DFT results

According to r2SCAN+rVV10, the (010) surface of Cd3Zn2Te5 (Cm) (6.7 Å film) (remark: doubtful: it includes the strain energy of another functional's geometry) has a surface formation energy of 0.40 J/m2.
At the DFT (PBEsol) level, Ni3MgCaO8 (Cm) (remark: doubtful) shows a directionally averaged hole effective mass (harmonic mean) of 6.560 m_e.
At the HSE12s level, Pd6Ge2S(10-10) surface (P-62m) (17.9 Å thin film) shows a theoretical VBM–CBM gap of 0.00 eV.
At the HSEsol level, the (010) surface of AgCo2NiF8 (Cmmm) (10.2 Å film) (remark: not the ground state; doubtful: it includes the strain energy of another functional's geometry) shows a surface formation energy of 0.31 J/m2.
At the r2SCAN+SOC level, Sb_Ge in Co7Ti4Ge6 (Im-3m) (16.7% Sb doping) shows a density of states within about 0.4 eV of the Fermi energy of 0.858 states/eV per atom.
According to r2SCAN+rVV10, Co_i^{0} in PbCoIrO6 (P312) (supercell of 27 atoms) has a spin polarization ratio near the Fermi energy of -1.36 %, a net spin magnetic moment per cell of 4.072 μ_B and a largest local magnetic moment (spin contribution) of 0.607 μ_B.
According to DFT (PBEsol), La_Y in Ga2PdY3Mg3 (P31m) (1 out of 9) has a ΔE_sub of 0.32 eV.
According to HSE06 hybrid DFT, Rb2PoBr6(111) surface (Fm-3m) (12.5 Å thin film) has a VBM depth below vacuum of 7.00 eV.
According to SOGGA, As substituting for Ti in tetragonal SrTiO3 (I4/mcm) (1 in 8) has a ΔE_sub of 6.33 eV.
At the DD-RSH-CAM level, KNbO3 (P4mm) shows a theoretical maximum bandgap in the neighbourhood of the Fermi energy of 3.826 eV and a theoretical gap between the highest occupied and lowest unoccupied levels of 3.826 eV.
At the PET-OMat-S+D3(BJ) (machine-learned potential) level, Li2Na2Cs4TeSe3 (Fmm2) shows a vt (polycrystal) of 1.546 km/s and a Debye temperature ΘD from the average sound velocity of 161.3 K.
At the r2SCAN-L level, Se_P in Cu5PdBaP2 (P4/mmm) (1 out of 8) shows a density of states within about 0.4 eV of the Fermi energy of 0.368 states/eV per atom.
At the vdW-DF-C09 level, Ba_La^{0} in Mn2La2BaO7 (I4/mmm) (supercell of 24 atoms) shows a density of states within about 0.4 eV of the Fermi energy of 0.123 states/eV per atom, a spin polarization ratio near the Fermi energy of 59.62 %, a net spin magnetic moment per cell of 14.96 μ_B and a largest local magnetic moment (spin contribution) of 3.525 μ_B.
At the DFT (PBEsol) level, AlLaSi2(11-20) surface (P-3m1) (6.2 Å thin film) (remark: doubtful) shows a density of states within about 0.2 eV of the Fermi energy of 0.303 states/eV per atom.
According to r2SCAN meta-GGA, the (11-20) surface of SnHgS2 (P-3m1) (7.3 Å film) has a theoretical VBM–CBM gap of 1.26 eV.
At the DFT-LDA level, ZnRh2Y2(010) surface (Immm) (5.8 Å thin film) (remark: doubtful) shows a density of states within about 0.2 eV of the Fermi energy of 0.481 states/eV per atom.
At the r2SCAN-L level, VAlO4(110) surface (Cmcm) (9.1 Å thin film) shows a VBM depth below vacuum of 7.67 eV.
At the PBEsol+DMFT level, Ta4VB6 (P2/m) shows a largest long-lived d-shell local moment in the paramagnetic state of 0.232 μ_B, a largest instantaneous d-electron local moment of 1.793 μ_B and a quasiparticle mass enhancement of 1.117.
At the DFT (PBEsol) level, a neutral S-on-Se antisite in K2Li2SSe (P4mm) (24-atom cell, from the pure elements) shows an E_form of -0.14 eV.
According to PET-OMat-S (machine-learned potential), a neutral Pt vacancy in Pt2B (Fddd) (24-atom cell, B-rich) has an E_form of 1.21 eV.
According to HSE06 hybrid DFT, a neutral Sr-on-Pt antisite (4-fold site) in Sr2Pt4Si3 (C2) (36-atom cell) (remark: doubtful: the cells may differ in a second way, such as a distortion that only some of them made, so their differences needn't come from the stated change) has a density of states within about 0.4 eV of the Fermi energy of 0.359 states/eV per atom.
According to r2SCAN meta-GGA, the (10-10) surface of Mg3Y3PdCu2 (P-62m) (6.4 Å film) has a surface formation energy of 1.24 J/m2.
At the MACE-MPA-0 (machine-learned potential) level, Ag2Y2Te3Se (P-3m1) shows a Debye temperature ΘD from the average sound velocity of 184.0 K.
At the r2SCAN+D3(BJ) level, a nanosheet of MoNbSe2Te2 (Cm) (layer number N = 1) shows an E_form of -0.51 eV atom⁻¹.
According to DFT (PBEsol), Cu_Pd (site 2 of 5) in Pd11Mn (Immm) (1 out of 33) (remark: not the ground state) has a ΔE_sub of -0.14 eV.
At the r2SCAN meta-GGA level, AgMn2Hf3(110) surface (P4/mmm) (4.4 Å thin film) shows a total magnetic moment per atom of 0.61 μB per atom.
According to DFT (PBEsol), C_N in P4N3Cl11 (R3) (1 out of 6) has a ΔE_sub of 3.72 eV.
According to r2SCAN meta-GGA, SnF3 (Fm-3m) (remark: doubtful) has a directionally averaged hole effective mass (harmonic mean) of 1.235 m_e.
At the HISS+SOC level, the (001) surface of Rb2SbF5 (Cmcm) (13.6 Å film) shows a VBM depth below vacuum of 7.43 eV.
At the rVV10 level, SnPt2STe5 (Cm) shows an E_form of -0.26 eV atom⁻¹.
According to PBEsol+DMFT, CuNi2Co2(10-10) surface (P-3m1) (4.3 Å thin film) has a largest long-lived d-shell local moment in the paramagnetic state of 1.621 μ_B, a largest instantaneous d-electron local moment of 1.869 μ_B and a quasiparticle mass enhancement of 4.128.
According to r2SCAN meta-GGA, Au_Pt in Ni5PtMn2 (Pbam) (1 out of 4) has a density of states within about 0.4 eV of the Fermi energy of 0.592 states/eV per atom, a spin polarization ratio near the Fermi energy of -31.53 %, a net spin magnetic moment per cell of 44.08 μ_B and a largest local magnetic moment (spin contribution) of 3.726 μ_B.